{"compound": "Cl/Si(110)", "system": "reaction AsH3(g) + Cl* → AsH2* + HCl(g) (exchange with a surface group; the two bonds swap partners) at a surface Si atom, in-plane supercell area of 1.25 nm²", "method": "HSE06-D3(BJ)//r2SCAN+rVV10 with a CCSD(T) cluster correction", "remark": "not checked against measurements; includes the strain of a crowded layer", "activation barrier (from the adsorbed state) [eV]": 3.31, "transition-state energy (relative to the separated reactants) [eV]": 3.13}
{"compound": "α-cristobalite SiO2 cut along the (101) plane and hydroxylated to 4.9 Q³ Si–OH groups per nm²", "system": "etch step (*O)GeF3 + HF(g) → *OH + GeF4(g) (HF breaking the last Ge-O back bond; once the site has reacted with 2 HF; Ge in place of the reacting Si atom; the site also has a dative bond to *OH), simulation cell of 1.63 nm²", "method": "rev-vdW-DF2//r2SCAN+rVV10", "remark": "r2SCAN+rVV10 missed its lab check on barriers; the reference surface relaxed to a lower form; the saddle covers only part of the step", "activation barrier (from the adsorbed state) [eV]": 0.81, "transition-state energy (relative to the separated reactants) [eV]": 0.31, "overall barrier (largest rise from any state to a later one, desorption included) [eV]": 0.81}
{"compound": "a-TiO2 (OH coverage 4.1 nm⁻²) after Ru(dmbd)(CO)3(g) → Ru(dmbd)(CO)2(ads) + CO(g)", "system": "reaction Ru(dmbd)(CO)2* + H2 → Ru(dmbd)(CO)(H2)* + CO, A = 1.46 nm² per cell", "method": "r2SCAN+rVV10", "remark": "not checked against measurements; one patch of a glass that a learned potential made; the ligand could probably leave far faster unaided", "activation barrier (from the adsorbed state) [eV]": 1.91, "transition-state energy (relative to the separated reactants) [eV]": 1.65}
{"compound": "OH-terminated amorphous HfO2 (6.7 OH nm⁻²)", "system": "reaction O-H* + BuCHCH2 → O-(BuCHCH2·H)* (BuCHCH2 = 1-hexene), A = 1.19 nm² per cell", "method": "optB88-vdW//r2SCAN+rVV10", "remark": "r2SCAN+rVV10 missed its lab check on barriers; one patch of a glass that a learned potential made", "activation barrier (from the adsorbed state) [eV]": 1.72, "transition-state energy (relative to the separated reactants) [eV]": 0.75}
{"compound": "clean TiN(100)", "system": "reaction CF3C2H4SH → C3H4F3S* + H* (by C-H scission, with the H going to the surface's N), A = 1.16 nm² per cell", "method": "optB88-vdW//r2SCAN+rVV10", "remark": "r2SCAN+rVV10 missed its lab check on barriers", "activation barrier (from the adsorbed state) [eV]": 0.98, "transition-state energy (relative to the separated reactants) [eV]": 0.01}
{"compound": "amorphous Si3N4 with 4.3 NH2 and 4.3 NH per nm², carrying the product of Ru(dmbd)(CO)3 → Ru(dmbd)(CO)2* + CO", "system": "reaction Ru(dmbd)(CO)2* + H2 → Ru(dmbd)(CO)2(H2) (which leaves the surface), A = 1.16 nm² per cell", "method": "rev-vdW-DF2//r2SCAN+rVV10", "remark": "not checked against measurements; its edge-sharing tetrahedra may be unusually reactive; one patch of a glass that a learned potential made; the slab has a lower form", "activation barrier (from the adsorbed state) [eV]": 1.06, "transition-state energy (relative to the separated reactants) [eV]": 0.98, "reaction energy (from the separated reactants to the adsorbed products) [eV]": 0.41, "reaction energy (from the separated reactants to the separated products) [eV]": 0.97, "desorption energy of the gaseous product [eV]": 0.56}
{"compound": "monolayer MoS2, with one top S in 16 missing", "system": "etch step SF6(g) → F (on 3 Mo) + SF5 (near the surface, with no covalent bond to it), where the SF5 is held as an anion (SF6 breaking its S-F bond), simulation cell of 1.40 nm²", "method": "RPBE//r2SCAN+rVV10", "remark": "not checked against measurements", "activation barrier (from the adsorbed state) [eV]": 1.02, "transition-state energy (relative to the separated reactants) [eV]": 1.16, "reverse barrier [eV]": 1.52, "overall barrier (largest rise from any state to a later one) [eV]": 1.16}
{"compound": "H-covered Si(001)-(2×1) whose reaction site has one C atom directly underneath", "system": "reaction H* + H* → H2(g) (recombinative desorption) at the two atoms of one dimer (Si-H and Si-H), A = 2.36 nm² per surface cell", "method": "r2SCAN+rVV10", "remark": "this method missed its lab check on barriers", "activation barrier [eV]": 2.66, "reverse barrier (from the adsorbed products) [eV]": 0.46}
{"compound": "Si0.5Ge0.5(100)-2×1 capped with one Cl per dimer atom", "system": "etch step (*Si)GeCl3 → *SiCl + GeCl2(g) (GeCl2 leaving; once the site has reacted with 2 Cl2), starting geometry around one Ge atom: Ge-Cl bonds of 2.17, 2.17 and 2.17 Å, Ge-Si bond of 2.52 Å, in a cell of 1.22 nm²", "method": "rev-vdW-DF2//r2SCAN+rVV10", "remark": "r2SCAN+rVV10 missed its lab check on barriers; includes the strain of a crowded layer; one random arrangement of the alloy", "activation barrier (from an intermediate) [eV]": 0.19, "reverse barrier (from the adsorbed products) [eV]": 0.74, "overall barrier (largest rise from any state to a later one, desorption included) [eV]": 0.34}
{"compound": "Ge(100)(2×1) with two H atoms per dimer (one on each Ge)", "system": "etch step (*Ge)2(*GeH)GeH + HBr(g) → (*Ge)2(*GeH)GeBr + H2(g) (HBr replacing H), simulation cell of 1.28 nm²", "method": "HSE06-D3(BJ)//r2SCAN+rVV10", "remark": "r2SCAN+rVV10 missed its lab check on barriers; a lower path may exist", "activation barrier (from the adsorbed state) [eV]": 1.14, "transition-state energy (relative to the separated reactants) [eV]": 0.85, "reverse barrier (from the adsorbed products) [eV]": 1.82, "overall barrier (largest rise from any state to a later one, desorption included) [eV]": 1.14}
{"compound": "amorphous Al2O3 with 7.2 OH per nm²", "system": "reaction O-H* + Ru(EtCp)(NC4H4) → O-Ru(EtCp)* + pyrrole (Ru(EtCp)(NC4H4) = (ethylcyclopentadienyl)(pyrrolyl)ruthenium), 1.11 nm² cell", "method": "r2SCAN+rVV10", "remark": "this method missed its lab check on barriers; a lower path may exist; one patch of a glass that a learned potential made; the slab has a lower form", "activation barrier (from the adsorbed state) [eV]": 1.81, "transition-state energy (relative to the separated reactants) [eV]": -0.16}